DFT results

1. Na2CdGeSe2Te2 (Fmm2): OFR2 computed lowest direct band-gap energy E_dir 0.486 eV
2. GdAgOTe (P4/nmm): MACE-MPA-0 (machine-learned potential) bulk modulus B 61 GPa
3. ordered Hf0.5Ti0.5S2 (C2/m): r2SCAN+D3(BJ) mean atomic volume 20.6 A^3/atom
4. ordered Hf0.5Ti0.5O2 (P-4m2), in the HfSnO4 lattice: GW (G0W0 from PBE) computed VBM–CBM gap 3.65 eV [lab value: Hf0.5Ti0.5O2 (orthorhombic, Pbcn): optical gap = 3.42 eV (film, as deposited, indirect allowed transition, XPS Hf:Ti 0.48:0.52, optical absorption)]